First-principles data

At the DFT-r2SCAN level, an O atom (bonded to 2 Ti at 1.76 to 2.13 Å and 1 Hf at 2.09 Å; 3.1 Å from the defect's centre; 2.0 Å into the monoclinic HfO2(010) from the electrode's outer plane) at Si on Hf's site (3.4 Å into the monoclinic HfO2(010) from the electrode's outer plane) in a stack of m-HfO<sub>2</sub>(010) with TiN(001) top and bottom electrodes and 7.5 additional O atoms per nm² (remark: one small model of the interface) shows a net atomic charge of O from Bader analysis of the ground state of -1.11 e and a number of electrons gained by the core-ionized atom in bands within ~1 eV of E<sub>F</sub> of 0.00.
According to r2SCAN on r2SCAN+rVV10 geometries, an O atom (in Cl2MoO; bonded to Mo, and to 2 Co of the surface) of reacted MoOCl4 (split into Cl2MoO (on Co) and 2 × Cl (on Co)) on pristine Co(0001) (surface coverage 1.19 nm⁻²) (remark: other products may be lower) has a Bader atomic charge q(O) in the electronic ground state of -0.98 e, a q<sub>Bader</sub>(O) with the core hole (hole charge included) of -0.70 e and a change in adsorbate Bader electron population from the ground state to the core-hole state (overestimates electron transfer) of 0.85.
According to r2SCAN on r2SCAN+rVV10 geometries, an O atom (in CH3O3S; bonded to S, and to Al of the surface; accepting an H bond from O) of the adsorbed product of the step OH* + MeSO3H → O3SMe* + H2O on hydroxylated alpha-phase Al<sub>2</sub>O<sub>3</sub> (0001) with 15.3 × 10¹⁴ bridging OH groups per cm² (surface coverage 0.73 nm⁻²) (remark: the product may have lower forms) has a Bader atomic charge q(O) in the electronic ground state of -1.45 e, a q<sub>Bader</sub>(O) with the core hole (hole charge included) of -0.84 e and a change in adsorbate Bader electron population from the ground state to the core-hole state (overestimates electron transfer) of 0.14.
At the DFT-r2SCAN level, the (K<sub>i</sub>–Ge<sub>Si</sub>) defect complex in α-quartz SiO<sub>2</sub> (charge state +1) shows a net Bader charge of one oxygen atom located 1.6 Å from the centre of the defect of -1.47 e, a net Bader charge of one oxygen atom located 1.8 Å from the centre of the defect of -1.46 e, a net Bader charge of one oxygen atom located 2.1 Å from the centre of the defect of -1.45 e, a net Bader charge of one silicon atom located 2.7 Å from the centre of the defect of 3.25 e, a net Bader charge of one oxygen atom located 3.1 Å from the centre of the defect of -1.64 e and a q<sub>Bader</sub>(O) at 3.2 Å from the defect centre (mean of 2 atoms, lower-valued of 2 distinct sets there) of -1.64 e.
At the r2SCAN on r2SCAN+rVV10 geometries level, an O atom (bonded to C, and to Zr of the surface) of intact adsorbed acetic acid on bare monoclinic ZrO2(-111) (coverage 0.75 per nm²) (remark: at best metastable, as a reacted form is lower) shows a Bader atomic charge q(O) in the electronic ground state of -1.26 e, a q<sub>Bader</sub>(O) with the core hole (hole charge included) of -0.72 e and a change in adsorbate Bader electron population from the ground state to the core-hole state (overestimates electron transfer) of 0.32.
At the r2SCAN on r2SCAN+rVV10 geometries level, a surface O atom (bonded to 2 Hf, and to Ru of the adsorbate; 0.7 Å below the adsorbate-free surface's top heavy atom) beside the adsorbed product of the step O-H* + RuCp2 → O-Ru(C5H5)* + CpH on hydroxylated monoclinic HfO2(-111), with 2.3 terminal OH and 2.3 bridging OH per nm² (coverage 0.76 per nm²) (remark: the product may have lower forms) shows a Bader atomic charge q(O) in the electronic ground state of -1.20 e and a q<sub>Bader</sub>(O) with the core hole (hole charge included) of -0.76 e.
At the r2SCAN on r2SCAN+rVV10 geometries level, an O atom (bonded to H and C, and to Si of the surface) of intact adsorbed iPrOH on bare (010) surface of NiSi (space group Pnma, b < a and b < c) (surface coverage 0.89 nm⁻²) (remark: the thin slab distorts; the surface is metastable, as it has a lower form) shows a Bader atomic charge q(O) in the electronic ground state of -1.34 e, a q<sub>Bader</sub>(O) with the core hole (hole charge included) of -0.86 e and a change in adsorbate Bader electron population from the ground state to the core-hole state (overestimates electron transfer) of 0.44.
According to r2SCAN on r2SCAN+rVV10 geometries, a surface O atom (bonded to Ir, and to C and Al of the adsorbate; 0.9 Å above the adsorbate-free surface's top heavy atom) beside reacted AlMe2Cl (split into CH3AlCl (on Ir and O) and CH3 (on O)) on Ir(111) with a quarter monolayer of O adsorbed at fcc hollows in a (2×2) pattern (surface coverage 0.98 nm⁻²) (remark: other products may be lower) has a Bader atomic charge q(O) in the electronic ground state of -1.26 e and a q<sub>Bader</sub>(O) with the core hole (hole charge included) of -0.79 e.
At the DFT-r2SCAN level, a Zr<sub>Ga</sub> center in InGaZnO<sub>4</sub> (P2/m) (Ga and Zn ordered in rows, charge +1, atom: O with 1 Ga at 1.89 Å, 2 Zn at 2.03 to 2.04 Å and 1 Zr at 2.21 Å, 2.2 Å from the defect) shows a ground-state q<sub>Bader</sub>(O) of -1.34 e and a change in O Bader charge relative to the perfect crystal of -0.04 e.
According to DFT-r2SCAN, Te on O's site in β-Ga2O3 (C2/m) (charge 0, on the O site with 3 Ga at 1.84 to 1.94 Å, atom: O with 4 Ga at 1.90 to 2.13 Å, 2.9 Å from the defect) has a ground-state q<sub>Bader</sub>(O) of -1.31 e and a change in O Bader charge relative to the perfect crystal of 0.00 e.
According to DFT-r2SCAN, an O atom (bonded to 3 Ta at 1.98 to 2.18 Å; 4.8 Å into the amorphous Ta2O5 from the electrode's outer plane) in a stack of a-Ta<sub>2</sub>O<sub>5</sub> between two TiN(001) contacts (5.2 extra O/nm²) (remark: one small model of the interface) has a net atomic charge of O from Bader analysis of the ground state of -1.25 e and a number of electrons gained by the core-ionized atom in bands within ~1 eV of E<sub>F</sub> of 0.00.
According to DFT-r2SCAN, a Pt<sub>Hf</sub> center in ordered Hf<sub>0.5</sub>Zr<sub>0.5</sub>O<sub>2</sub> (Pc) (polar orthorhombic phase, Hf and Zr in alternate (001) planes, charge 0, atom: O with 1 Hf at 2.01 Å and 2 Zr at 2.02 to 2.13 Å, 2.9 Å from the defect) has a ground-state q<sub>Bader</sub>(O) of -1.26 e and a change in O Bader charge relative to the perfect crystal of 0.08 e.